the gas-phase protolysis Pt(acac)2 + H2O2 → Pt(acac)(OOH) + Hacac, Hacac: acetylacetone (enol), acac: acetylacetonate by ωB97X-D3(BJ) => Pt-O distance (new bond, first product) 1.98 Å, MBO of the newly formed Pt–O bond in product 1 1.10, Hirshfeld charge of Pt in the first product 0.30 e, r(H–O) for the bond formed in the second product 1.01 Å, Mayer bond order between the newly bonded H and O atoms in the second product 0.86